Simulation summary

At the r2SCAN level, YNi3Cu2 in No. 191 (-0.75% (0001) biaxial strain) (remark: without LO-TO splitting) shows a highest zone-center phonon frequency of 312 cm⁻¹.
According to r2SCAN, stannite-type copper zinc tin selenide (-2% (110) biaxial strain) has an energy relative to the unstrained cell of 6.712 meV/atom and a mean in-plane stress, positive in tension of -2.368 GPa.
At the r2SCAN+rVV10 level, MoN2F4 in No. 2 (-1.6% axial strain in the [100] direction) (remark: without LO-TO splitting) shows a highest zone-center phonon frequency of 2417 cm⁻¹.
At the MACE-MPA-0+D3(BJ) (machine-learned potential) level, CsZn4P2As in No. 123 shows a formation energy of -0.26 eV per atom.
According to PET-OMat-S (machine-learned potential), Cd3SSe2 in No. 12 has a formation energy of -0.49 eV per atom.
According to r2SCAN, Sr3YAl8 in P3m1 (on the lattice of Ca3YAl8) has a resistivity at 300 K of 26.3 μΩ cm.
At the PBEsol level, CsAuMgTe2 in No. 67 shows a lowest optical phonon at the zone centre (negative if imaginary) of -26.77 cm⁻¹.
At the PBEsol+D3 level, Sr2OTe in P4/nmm shows a calculated band gap of 1.86 eV.